Task: estimate the DFT-r2SCAN result for monoclinic La3Os2O10 in C2/m.
Answer: rms displacement at 298 K (O, a) 0.089 Å, rms displacement at 298 K (O, b) 0.084 Å and rms displacement at 298 K (O, c) 0.089 Å

Task: estimate the HSE06 + SOC result for p-type carriers in tetragonal SrTiN2 in P4/nmm.
Answer: Seebeck coefficient at 900 K (doping 1e+18 per cm³) 772 μV/K, Seebeck coefficient at 900 K (doping 1e+19 per cm³) 574 μV/K, Seebeck coefficient at 900 K (doping 1e+20 per cm³) 376 μV/K and Seebeck coefficient at 900 K (doping 1e+21 per cm³) 186 μV/K

Task: estimate the DFT-r2SCAN result for tetragonal CeOs4B4 in P4_2/n (for T = 600 K).
Answer: lattice thermal conductivity 7.6 W/(m K), isotopically pure lattice thermal conductivity 7.7 W/(m K), lattice thermal conductivity in 100 nm grains 5.1 W/(m K), lattice thermal diffusivity 2.5 mm²/s, isochoric heat capacity 3.03 MJ/(m³ K) and heat capacity weighted anharmonic linewidth percent of frequency 2.0

Q: What does r2SCAN+U give for Ba2FeO3F in P4/nmm (at 600 K)?
A: The median free path (heat carriers) is 10 nm, the median speed (heat carriers) is 2.3 km/s and the median lifetime (heat carriers) is 3.7 ps.

Q: What does HSE06 + SOC give for p-type carriers in monoclinic Zn2Sn2Sb3P in C2?
A: The highest power factor over relaxation time (300 K) is 4.4 ×10¹⁰ W/(m K² s), the highest power factor over relaxation time (600 K) is 17 ×10¹⁰ W/(m K² s) and the highest power factor over relaxation time (900 K) is 36 ×10¹⁰ W/(m K² s).

Task: estimate the HSE06 + SOC result for n-type carriers in stannite Ag2CdSnSe4.
Answer: highest power factor over relaxation time (300 K) 1.1 ×10¹⁰ W/(m K² s), highest power factor over relaxation time (600 K) 3.2 ×10¹⁰ W/(m K² s) and highest power factor over relaxation time (900 K) 5.8 ×10¹⁰ W/(m K² s)

Q: What does DFT-r2SCAN give for Cd3ZnS4 in P-43m?
A: The static dielectric constant is 9.

Q: What does DFT-r2SCAN give for monoclinic BaMg3GeN4 in Cm (remark: signs depend on the cell's orientation)?
A: The piezoelectric strain coefficient (d31) is 0.8 pC/N, the piezoelectric strain coefficient (d32) is -2.6 pC/N, the piezoelectric strain coefficient (d33) is -0.3 pC/N and the piezoelectric strain coefficient (d35) is 3.5 pC/N.